Simulation summary

DFT (PBE) gives O incorporated on the C sublattice (OC) in rhombohedral Mo<sub>3</sub>CP<sub>2</sub> (R32) (substituted fraction x = 1/4) (remark: doubtful: it includes the strain energy of another functional's geometry) an energy of substitution of -1.1 eV.
DFT (PBE) gives Ge incorporated on the N sublattice (GeN) (next to 6 Y) in rhombohedral Y<sub>3</sub>AlN<sub>4</sub> (yttrium aluminum nitride) (R-3m) (substituted fraction x = 1/16) (remark: doubtful: it includes the strain energy of another functional's geometry) an energy of substitution of 6.0 eV.
DFT (PBE) gives C incorporated on the N sublattice (CN) in rhombohedral BaSrNBr (R3m) (substituted fraction x = 1/7) (remark: doubtful: it includes the strain energy of another functional's geometry) an energy of substitution of 3.4 eV.
PET-OMAD-S (machine-learned potential) predicts that As incorporated on the Sb sublattice (AsSb) in tetragonal La<sub>2</sub>Sb (lanthanum antimonide) (I4/mmm) (substituted fraction x = 1/10) has an energy of substitution of -0.3 eV.
MACE-MPA-0+D3(BJ) (machine-learned potential) gives Ga incorporated on the Si sublattice (GaSi) (site 1 of 2) in alpha-trisilicon tetranitride (P31c) (substituted fraction x = 1/12) an energy of substitution of 3.0 eV.
DFT (PBEsol) predicts that S incorporated on the Te sublattice (STe) in wurtzite magnesium telluride (substituted fraction x = 1/18) has an energy of substitution of -1.0 eV.
DFT (PBE) predicts that Ge substituting for P in BaZrP2O8 (P-3m1) (1 in 6) (remark: doubtful: it includes the strain energy of another functional's geometry) has an energy of substitution of 5.0 eV.
SevenNet-l3i5 (machine-learned potential) predicts that Al incorporated on the Sn sublattice (AlSn) (next to 1 C) in monoclinic Sn<sub>2</sub>CGe (Cm) (substituted fraction x = 1/18) has an energy of substitution of -0.7 eV.
PET-OMat-S+D3(BJ) (machine-learned potential) predicts that Sb incorporated on the As sublattice (SbAs) in zincblende gallium(III) arsenide (F-43m) (substituted fraction x = 1/16) has an energy of substitution of 0.6 eV.
DFT (PBEsol) predicts that Ga substituting for C in CO2 (P3121) (1 in 9) has an energy of substitution of -0.9 eV.
DFT (PBEsol) predicts that Hg incorporated on the Sc sublattice in ScIn3N4 (Pm-3m) (1 in every 4 substituted) has an energy of substitution of 7.0 eV.
DFT (LDA) gives B substituting for N in rock-salt ZrN (Fm-3m) (1 in 16) (remark: doubtful: it includes the strain energy of another functional's geometry) an energy of substitution of 3.1 eV.
MACE-MPA-0 (machine-learned potential) predicts that W incorporated on the Zr sublattice (WZr) in hexagonal intermetallic AlZr (P-6m2) (substituted fraction x = 1/18) has an energy of substitution of 1.0 eV.
DFT (PBE) gives vanadium incorporated on the Ti sublattice in orthorhombic TiSnO<sub>4</sub> (titanium tin oxide) (Cmmm) (substituted fraction x = 1/4) (remark: doubtful: it includes the strain energy of another functional's geometry) an energy of substitution of 2.4 eV.
PET-OMat-S+D3(BJ) (machine-learned potential) predicts that Sc incorporated on the Mo sublattice (ScMo) in 2H-molybdenum(IV) sulfide (1-in-8 doping, with +0.75% equibiaxial strain parallel to (0001)) has an energy of substitution of 0.1 eV.
DFT (PBE) gives Mn substituting for Ru in B2 AlRu (Pm-3m) (1 in 16) (remark: doubtful) an energy of substitution of 0.2 eV.
MACE-MPA-0 (machine-learned potential) predicts that Te substituting for Sb in rhombohedral Sb (R-3m) (1 in 32) has an energy of substitution of 0.0 eV.
DFT (PBE) gives Ga incorporated on the Si sublattice (GaSi) in tetragonal HfNi<sub>2</sub>Si<sub>2</sub> (hafnium nickel silicide) (I4/mmm) (substituted fraction x = 1/10) (remark: doubtful: it includes the strain energy of another functional's geometry) an energy of substitution of 1.0 eV.
DFT (r2SCAN) gives P incorporated on the As sublattice (PAs) in chalcopyrite magnesium silicon arsenide (I-42d) (substituted fraction x = 1/16) an energy of substitution of -0.2 eV.
SevenNet-0+D3(BJ) (machine-learned potential) gives P substituting for O in Zn2HfO4 (I41/amd) (1 in 16) an energy of substitution of 5.3 eV.
DFT (PBE) gives Pb incorporated on the Ga sublattice (PbGa) in cubic intermetallic LiPdGa<sub>2</sub> (Fm-3m) (substituted fraction x = 1/16) an energy of substitution of 1.1 eV.
TPSS predicts that Ge substituting for Al (site 1 of 3) in Al3NPAs (Imm2) (1 in 15) (remark: doubtful: it includes the strain energy of another functional's geometry) has an energy of substitution of 1.6 eV.
RPBE gives Hg incorporated on the In sublattice (HgIn) in rhombohedral ScInGa<sub>2</sub>O<sub>6</sub> (scandium indium gallium oxide) (R3) (substituted fraction x = 1/4) (remark: doubtful: it includes the strain energy of another functional's geometry) an energy of substitution of 4.9 eV.
SevenNet-l3i5 (machine-learned potential) gives Se substituting for Te (site 1 of 8) in WMo3Te8 (Pm) (1 in 16) (remark: doubtful: it includes the strain energy of another functional's geometry) an energy of substitution of -0.6 eV.